{"compound": "Al3Co2Ce", "space_group": "No. 191", "method": "r²SCAN", "remark": "doubtful", "N(E) within ~0.2 eV of EF [states/eV per atom]": 0.911, "spin polarisation in the vicinity of the Fermi level [%]": -42.12, "G_Hill [GPa]": 66.52, "Young's modulus E in the Hill approximation [GPa]": 164.7, "elastic stiffness coefficient c11 [GPa]": 171.7, "elastic stiffness coefficient c12 [GPa]": 70.69}